First-principles data

Task: estimate the rev-vdW-DF2 result for the Si<sub>Ge</sub> defect (site 2 of 2) in Ge<sub>2</sub>SbAsTe<sub>5</sub> [P3m1] (substituted fraction x = 1/8).
Answer: lattice parameter along the a axis 4.200 Å, lattice parameter c 16.90 Å, doped-site bond distance d<sub>avg</sub>, averaged over the 6 nearest neighbours 2.928 Å and ΔV<sub>atom</sub>/V<sub>atom</sub> -0.375 %

Task: estimate the DFT (PBEsol) result for the Fe<sub>Co</sub> defect in Li<sub>2</sub>CoCl<sub>4</sub> [Cmmm] (substituted fraction x = 1/4) (remark: doubtful).
Answer: total magnetic moment per cell 13 μB and maximum local spin moment 3.635 μB